formula; symmetry; system; functional; remark; result; experimental value
TaVCrC; P-3m1, no. 164; -; r²SCAN; -; electronic DOS in a window of about ±0.2 eV centered on the Fermi energy 0.613 states/eV per atom; -
PtPdSi2; Pmn2_1, no. 31; -3% uniaxial strain along [100]; r²SCAN; -; electronic DOS in a window of about ±0.2 eV centered on the Fermi energy 0.225 states/eV per atom; -
NiCu; C2/m; +1.2% shear strain between [001] and [010]; GGA-PBE; -; "electronic DOS in a window of about ±0.2 eV centered on the Fermi energy 1.079 states/eV per atom; average vF 2.368 10⁵ m/s; electron spin polarization in an energy window around EF -39.85 %; maximum spin magnetic moment on a single atom 0.195 μB; E(ε) − E(0) 0.392 meV per atom; shearing stress 0.920 GPa"; -
K2Br3; R-3c, no. 167; at 8 GPa; r²SCAN; doubtful; electronic DOS in a window of about ±0.2 eV centered on the Fermi energy 0.469 states/eV per atom; -
SnGeS2Te2; Pm, no. 6; at 3 GPa; r2SCAN+D3(BJ); doubtful: it relaxed to a cell whose proportions differ from the given one's by over 8%; electronic DOS in a window of about ±0.2 eV centered on the Fermi energy 0.428 states/eV per atom; -
TiNbMo2; Imm2, no. 44; -1.5% biaxial strain in the (001) plane; GGA-PBE; -; "electronic DOS in a window of about ±0.2 eV centered on the Fermi energy 0.802 states/eV per atom; E(ε) − E(0) 6.821 meV per atom; direction-averaged in-plane stress σip (positive for tension) -4.718 GPa"; -
TiCu; Pm-3m, no. 221; on the lattice of ScCu; GGA-PBE; doubtful; "electronic DOS in a window of about ±0.2 eV centered on the Fermi energy 0.836 states/eV per atom; electron spin polarization in an energy window around EF 1.09 %"; -
TiNbCo4; F-43m, no. 216; +2.4% biaxial strain in the (111) plane; TPSS; -; "electronic DOS in a window of about ±0.2 eV centered on the Fermi energy 1.420 states/eV per atom; electron spin polarization in an energy window around EF -19.98 %; maximum spin magnetic moment on a single atom 0.712 μB"; -
MoSi2-type Hf2Cu; -; -; LDA+SOC; -; "electronic DOS in a window of about ±0.2 eV centered on the Fermi energy 0.527 states/eV per atom; average vF 3.830 10⁵ m/s"; -
OsNi2Si; Fm-3m, no. 225; on the lattice of FeNi2Si; GGA-PBE; -; "electronic DOS in a window of about ±0.2 eV centered on the Fermi energy 0.912 states/eV per atom; average vF 2.244 10⁵ m/s; maximum spin magnetic moment on a single atom 0.000 μB"; -
Lu3ScS4; Pm-3m; -; LDA; doubtful; electronic DOS in a window of about ±0.2 eV centered on the Fermi energy 0.430 states/eV per atom; -
δ-tungsten mononitride; -; +3% biaxial strain in the (0001) plane; WC; -; "electronic DOS in a window of about ±0.2 eV centered on the Fermi energy 0.510 states/eV per atom; average vF 6.885 10⁵ m/s; E(ε) − E(0) 33.23 meV per atom; direction-averaged in-plane stress σip (positive for tension) 17.19 GPa"; -
ordered TaSi0.5Ge0.5; Pmmm, no. 47; -; GGA-PBE; -; "electronic DOS in a window of about ±0.2 eV centered on the Fermi energy 0.444 states/eV per atom; G_Hill 75.36 GPa; VRH Young's modulus 197.1 GPa"; -
Ni3Cu3Sn2; Amm2, no. 38; -2.4% biaxial strain in the (100) plane; RPBE; -; electronic DOS in a window of about ±0.2 eV centered on the Fermi energy 0.548 states/eV per atom; -
breithauptite (nickel monoantimonide); P6_3/mmc, no. 194; +1% biaxial strain in the (0001) plane; PBEsol+SOC; -; "electronic DOS in a window of about ±0.2 eV centered on the Fermi energy 0.544 states/eV per atom; average vF 5.675 10⁵ m/s"; -
Pt3Pd3GeSi2; P-62m, no. 189; +3.6% biaxial strain in the (0001) plane, other dimensions held; GGA-PBE; -; "electronic DOS in a window of about ±0.2 eV centered on the Fermi energy 0.207 states/eV per atom; E(ε) − E(0) 44.53 meV per atom; direction-averaged in-plane stress σip (positive for tension) 11.70 GPa"; -
BaSrZrNbO6; F-43m, no. 216; -; AM05; -; electronic DOS in a window of about ±0.2 eV centered on the Fermi energy 0.202 states/eV per atom; -
CoPdNi; P3m1, no. 156; -2% biaxial strain in the (11-20) plane; GGA-PBE; -; "electronic DOS in a window of about ±0.2 eV centered on the Fermi energy 1.248 states/eV per atom; average vF 2.910 10⁵ m/s; electron spin polarization in an energy window around EF -73.52 %; maximum spin magnetic moment on a single atom 1.847 μB; E(ε) − E(0) 11.11 meV per atom; direction-averaged in-plane stress σip (positive for tension) -6.987 GPa"; -
2H-niobium(IV) selenide; -; -; GGA-PBEsol; -; electronic DOS in a window of about ±0.2 eV centered on the Fermi energy 0.893 states/eV per atom; -
TaVS5; I4mm, no. 107; at 3 GPa; rev-vdW-DF2; -; electronic DOS in a window of about ±0.2 eV centered on the Fermi energy 0.545 states/eV per atom; -
B20 manganese silicide; -; +1.6% uniaxial strain along [111], other dimensions held; GGA-PBEsol; -; "electronic DOS in a window of about ±0.2 eV centered on the Fermi energy 0.666 states/eV per atom; electron spin polarization in an energy window around EF -42.92 %; maximum spin magnetic moment on a single atom 1.022 μB; E(ε) − E(0) 3.398 meV per atom; applied uniaxial stress (σ > 0 for tension) 6.518 GPa"; unstrained MnSi (cubic B20, P213): ordered moment 0.4 μB (for Mn, helimagnetic ordered state)
ScSe; F-43m; -; PBE+D3(BJ); -; "electronic DOS in a window of about ±0.2 eV centered on the Fermi energy 0.664 states/eV per atom; average vF 4.138 10⁵ m/s; total-energy difference E − E_P-3m1 282.4 meV per atom"; -
KMnSe2; R3m; -; LDA; not the ground state; "electronic DOS in a window of about ±0.2 eV centered on the Fermi energy 0.667 states/eV per atom; average vF 1.987 10⁵ m/s; electron spin polarization in an energy window around EF 51.70 %; maximum spin magnetic moment on a single atom 3.509 μB"; -
TaRuN2; P-6m2, no. 187; -; rev-vdW-DF2; -; "electronic DOS in a window of about ±0.2 eV centered on the Fermi energy 0.903 states/eV per atom; average vF 2.621 10⁵ m/s"; -